Computed values

Formula; Case; Theory; Remark; Result
hexafluoroacetylacetone (enol) adsorbed on amorphous InGaZnO4 with 6.9 OH per nm²; coverage 0.86 per nm², reacted: split into C5HO2F6 (on Ga) and H (on O), 1 O-H bond opened; rev-vdW-DF2//r2SCAN+rVV10; "not checked against measurements; one small patch, and a learned potential made the glass; the surface is metastable, as it has a lower form; other products may be lower"; reactive adsorption energy from the gas (negative if exothermic) -1.53 eV
c-C(CH2CH3)CH2CH2CH2CH/Rh(211); -; rev-vdW-DF2; this method missed its lab check on binding energies; "harmonic free energy of adsorption at 10 Pa (200 °C) -0.72 eV; harmonic free energy of adsorption at 10 Pa (300 °C) -0.44 eV; harmonic free energy of adsorption at 10 Pa (400 °C) -0.17 eV"
gas-phase reaction Mo(MeCp)(CO)(NO) + Si(NH2)4 → MoH(NHSi(NH2)3)(MeCp)(CO)(NO); "second reactant: a molecular model of an amino group; surface modeled: silicon nitride"; transition-state theory with Eckart tunneling on ωB97M-V//ωB97X-D3(BJ); "not checked against measurements; the pair may be trapped as a complex"; "log10 of the reaction probability per collision (100 °C, high-pressure limit) -5.7; log10 of the reaction probability per collision (200 °C, high-pressure limit) -5.8; log10 of the reaction probability per collision (300 °C, high-pressure limit) -5.8; log10 of the reaction probability per collision (400 °C, high-pressure limit) -5.8"
the gas-phase ligand exchange GeCl4 + SiH(CH3)3 → GeHCl3 + SiCl(CH3)3; -; CCSD(T)//ωB97X-D3(BJ); "not checked against measurements; its basis overbinds saddles with such heavy atoms, so the barrier is probably too low"; activation enthalpy at 298 K (from separated reactants, singlet path) 153.2 kJ/mol